* gas-phase dissociative electron attachment e⁻ + Te(iPr)F → TeF⁻ + iPr: CCSD(T)//ωB97X-D3(BJ) (remark: not checked against measurements) thermochemical threshold energy at 0 K 0.06 eV
* bare wurtzite ZnO(10-10), ligand transfer O* + COF2 → O-COF* + F*, which hands F to a top Zn atom (originally bonded to 3 O), 1.34 nm² cell: RPBE//r2SCAN+rVV10 (remark: not checked against measurements) activation barrier (from the adsorbed state) 0.20 eV, transition-state energy (relative to the separated reactants) -0.25 eV, reverse barrier 1.34 eV
* c-[C(C(C)(CH$_3$))CHCC(CH$_2$)CHCH] adsorbed on Ru(0001): RPBE//rev-vdW-DF2 (remark: the same calculation in rev-vdW-DF2 missed its lab check) formation energy (against CH4(g) and H2(g)) 11.88 eV
* dissociative electron ionisation of an isolated SiHFI2 molecule giving neutral SiFI2, H⁺ and 2 outgoing electrons: B2GP-PLYP-D3(BJ)//ωB97X-D3(BJ) (remark: not checked against measurements) thermochemical threshold energy at 0 K 17.19 eV
* fcc Rh Σ3(112)[1-10] symmetrical tilt grain boundary with Si solute, substituting on the most open Rh site, one solute atom per 0.71 nm²: DFT-r2SCAN (remark: this method missed its lab check) segregation energy from a substitutional site in bulk Rh (negative if bound) 0.14 eV
* Fe (Im-3m), in shear on (001) along [100], other stresses relaxed: DFT-PBEsol lowest phonon frequency (over a small supercell's wavevectors without the translations, negative if imaginary, at 17.5% shear strain) 3.93 THz
* a 3-atom Ru cluster on α-cristobalite SiO2(101) with 4.9 Si-H per nm², lowest form found, including any reaction with the surface: r2SCAN+rVV10 (remark: this method missed its lab check; it reacts with the surface, and a lower structure may well be missing) binding energy per atom against isolated adatoms (positive if bound) 1.62 eV, energy per atom relative to the bulk metal 2.92 eV, binding energy per atom against free atoms (positive if bound) 3.76 eV
* amorphous InGaZnO_x (In/Ga/Zn molar ratio 3/2/1), O atom (bonded to 3 In and 1 Ga; 3.71 Å from the defect) at an O vacancy holding one H (charge -1; as H on metal; the missing O was bonded to 2 In and 2 Ga; nearest metals In at 2.0 Å, In at 2.3 Å, Ga at 2.3 Å, Ga at 2.3 Å and In at 2.9 Å): HSE06 on r2SCAN geometries (remark: such values missed their lab check; a learned potential made the glass; it may ionize in a larger cell; metals trap two of the electrons, and in HSE06 such forms are almost never as stable as charge +1) quadrupole coupling C_Q of ¹⁷O 3.95 MHz
* orthorhombic Y$_3$Cu$_4$Sn$_4$ (Immm), r2SCAN structure, axes a < b < c: r2SCAN + Boltzmann transport with a constant relaxation time (remark: this method missed its lab check on Hall coefficients for a constant mean free path; so anisotropic that a polycrystal's value can lie far from the mean) ordinary weak-field Hall coefficient at 295 K (negative if electron-like) (field along a) 5.68 ×10⁻¹⁰ m³/C, ordinary weak-field Hall coefficient at 295 K (negative if electron-like) (field along b) 1.05 ×10⁻¹⁰ m³/C, ordinary weak-field Hall coefficient at 295 K (negative if electron-like) (field along c) 12.8 ×10⁻¹⁰ m³/C, ordinary weak-field Hall coefficient at 295 K (negative if electron-like) (averaged over directions) 6.51 ×10⁻¹⁰ m³/C
* decomposition of chemisorbed or physisorbed Rh(C$_2$H$_5$)Cl$_2$ to surface-bound Rh(C$_2$H$_4$)Cl$_2$ and H on Al/Rh-terminated RhAl(110): r2SCAN+rVV10//rev-vdW-DF2 (remark: this method puts whole depositions too far uphill) reaction energy (each species adsorbed separately) -0.32 eV
* amorphous InGaZnO$_4$ with a low mass density of 5.53 g cm⁻³, O atom (bonded to 2 Ga and 1 Zn at 1.86 to 1.96 Å), defect-free, quenched sample 4: HSE06 on r2SCAN geometries (remark: such values missed their lab check; a learned potential made the glass) quadrupole coupling C_Q of ¹⁷O 5.74 MHz
* interstitial nitrogen at the Σ3 (112)[1-10] symmetric tilt GB in RuAl (CsCl structure type), one solute atom per 0.87 nm²: DFT-r2SCAN (remark: not checked against measurements; the host has moments that may be an artifact) Rice-Wang change in the work of separation per solute atom (negative if embrittling) (solute at its most stable site on either fracture surface) -0.53 eV, change in the work of separation per area (solute at its most stable site on either fracture surface) -0.10 J/m², free-surface segregation energy from an interstitial site in bulk RuAl (negative if bound) (solute at its most stable site on either fracture surface) -1.54 eV
* amorphous indium zinc oxide (In:Zn = 1:1 in atomic ratio) with interstitial hydrogen, 28 sampled sites that can trap electrons, Fermi level at the conduction band minimum: DFT-r2SCAN (remark: a learned potential made the glass) share of sites whose stable charge is +1 100 %
* gaseous Ru(EtCp)Me(CO)2, name: dicarbonyl(ethylcyclopentadienyl)(methyl)ruthenium: r2SCAN-D4//ωB97X-D3(BJ) (remark: not checked against measurements) vertical ionization energy 7.96 eV, adiabatic ionization energy 7.63 eV, adiabatic electron affinity 0.33 eV, anion vertical detachment energy 1.09 eV
* aqueous [Ga(OH)$_2$(H$_2$O)$_4$]⁺ ion, octahedral, singlet: ωB97M-V/SMD//B3LYP-D4 with no outer waters lowest Wiberg bond order from Ga to hydroxide 0.65, highest Wiberg bond order from Ga to hydroxide 0.66, lowest Wiberg bond order from Ga to water 0.31, highest Wiberg bond order from Ga to water 0.32
* Pd8In2Se (P4/mmm), r2SCAN structure: DFT-r2SCAN ballistic conductance per area (across the (001) plane) 0.188 ×10¹⁵ S/m², ballistic conductance per area (across the (100) plane) 0.285 ×10¹⁵ S/m², ballistic conductance per area (across the (110) plane) 0.280 ×10¹⁵ S/m², ballistic conductance per area (across the (101) plane) 0.280 ×10¹⁵ S/m², ballistic conductance per area (across the (111) plane) 0.281 ×10¹⁵ S/m²